First-principles data

Al(CH3)BrCl adsorbed at the Al-terminated γ-TiAl(110) surface by optB88-vdW//rev-vdW-DF2 (remark: the same calculation in rev-vdW-DF2 missed its lab check) -> adsorption energy (negative if bound) -1.76 eV, formation energy (against Al(s), HBr(g), CH4(g), HCl(g) and H2(g)) -3.53 eV
SiH2I2 adsorbate on 4H-SiC(0001) with a complete Si–OH termination layer, molecularly adsorbed at 1.02 per nm² by HSE06-D3//r²SCAN+rVV10 (remark: not checked against measurements; an idealized termination) -> adsorption energy (negative if bound) -0.54 eV